First-principles data

| Formula | Space group | Method | Remark | Enthalpy of mixing ΔH_mix from the Imm2 end members MgHgZnTe₃ and MgCdZnTe₃ [meV/atom] |
|---|---|---|---|---|
| Mg2CdHgZn2Te6 | C2 | WC | doubtful: it includes the strain energy of another functional's geometry | 0.213 |